Simulation summary

crystal & symmetry & method & result \\
\hline
monoclinic Y2BC & C2/m, #12 & r2SCAN+rVV10 & B-site Vzz -1.92 ×10²¹ V/m²; electric field gradient asymmetry η at the boron nucleus 0.07; modulus of the boron nuclear quadrupole coupling e²Qq/h 1.89 MHz; max. NQR freq. (B) 0.945 MHz; C-site Vzz -2.14 ×10²¹ V/m²; electric field gradient asymmetry η at the carbon nucleus 0.01 \\
Sr2In3Al & Cm & DFT (r2SCAN) & Al-site Vzz -0.52 ×10²¹ V/m²; electric field gradient asymmetry η at the aluminum nucleus 0.10; modulus of the aluminum nuclear quadrupole coupling e²Qq/h 1.83 MHz; max. NQR freq. (Al) 0.548 MHz \\
orthorhombic YCoAl & Pnma, #62 & DFT (r2SCAN) & Y-site Vzz 3.45 ×10²¹ V/m²; electric field gradient asymmetry η at the yttrium nucleus 0.74; Co-site Vzz 2.15 ×10²¹ V/m²; electric field gradient asymmetry η at the cobalt nucleus 0.07; modulus of the cobalt nuclear quadrupole coupling e²Qq/h 21.8 MHz; max. NQR freq. (Co) 4.68 MHz \\
tetragonal Ir2CrAl & I4/mmm, #139 & DFT (r2SCAN) & Cr-site Vzz -0.91 ×10²¹ V/m²; electric field gradient asymmetry η at the chromium nucleus 0.68; modulus of the chromium nuclear quadrupole coupling e²Qq/h 3.31 MHz; max. NQR freq. (Cr) 1.78 MHz; Al-site Vzz -0.14 ×10²¹ V/m²; electric field gradient asymmetry η at the aluminum nucleus 0.46 \\